{"compound": "bare NiAl(110)", "system": "ordered monolayer of the thiol C4H10S (R-SH → RS* + ½ H2, R = butyl), 4.33 molecules per nm², 1 per cell", "method": "rev-vdW-DF2", "remark": "this kind of calculation missed its lab check; such tilts were far too large", "tilt of the tails from the surface normal [degrees]": 51}